According to rev-vdW-DF2, a 2D form of Bi1 Sb3 Sn2 Te8 (space group Pm) (1 ML) has an electron effective mass of 0.10 m0.